First-principles data

Q: What does r2SCAN+D4 give for trigonal Ag2 Al2 Ga4 Mg3 (P-3m1, no. 164) (remark: doubtful: it includes the strain energy of another functional's geometry)?
A: The formation energy is -0.08 eV/atom.

Q: What does optB86b-vdW give for tetragonal As2 Co2 La1 (I4/mmm, no. 139) (remark: doubtful: it includes the strain energy of another functional's geometry)?
A: The formation energy is -0.77 eV/atom.

Task: estimate the PBEsol result for orthorhombic Al1 Rh12 Ti3 (Fmm2, no. 42).
Answer: formation energy -0.52 eV/atom

Q: What does BEEF-vdW give for cubic B1 Ca2 Rh6 (Fm-3m, no. 225) (remark: doubtful: it includes the strain energy of another functional's geometry)?
A: The formation energy is -0.35 eV/atom.

Task: estimate the BLYP result for tetragonal Au1 La1 Y1 Zn1 (P4mm, no. 99) (remark: doubtful: it includes the strain energy of another functional's geometry).
Answer: formation energy -0.65 eV/atom

Q: What does rMS-RPBEl give for monoclinic Bi2 Cl1 S1 Sc1 Se3 (Cm, no. 8) (remark: doubtful: it includes the strain energy of another functional's geometry)?
A: The formation energy is -0.79 eV/atom.

Q: What does optB88-vdW give for trigonal O6 Pt2 Ru1 (P-31m, no. 162)?
A: The formation energy is -0.80 eV/atom.

Task: estimate the LDA result for monoclinic Br1 Cl2 Lu1 (C2/m, no. 12).
Answer: formation energy -2.34 eV/atom

Task: estimate the PET-OMAD-S (machine-learned potential) result for orthorhombic Au3 K1 Sn3 (Pmmn, no. 59).
Answer: formation energy -0.29 eV/atom

Task: estimate the SevenNet-l3i5 (machine-learned potential) result for trigonal Al6 Ga2 N7 P1 (P3m1, no. 156).
Answer: formation energy -1.07 eV/atom

Q: What does PBEsol give for Cs2PdS2 (Cmc21)?
A: The formation energy is -0.93 eV/atom.

Q: What does AM05 give for rhombohedral Cd3 Mg1 S2 Se2 (R3m, no. 160) (remark: doubtful: it includes the strain energy of another functional's geometry)?
A: The formation energy is -0.76 eV/atom.

Q: What does TM give for triclinic As2 S1 Se3 Sr1 (P1, no. 1)?
A: The formation energy is -0.69 eV/atom.

Task: estimate the r2SCAN+SOC result for hexagonal C2 S1 Sb1 Zr4 (P-6m2, no. 187) (remark: doubtful: it includes the strain energy of another functional's geometry).
Answer: formation energy -1.27 eV/atom

Q: What does r2SCAN give for trigonal Al1 Ge2 In1 Sr1 (P3m1, no. 156)?
A: The formation energy is -0.42 eV/atom.

Q: What does WC give for monoclinic Au2 Ca2 Ga2 Mg3 Zn1 (C2, no. 5) (remark: doubtful: it includes the strain energy of another functional's geometry)?
A: The formation energy is -0.48 eV/atom.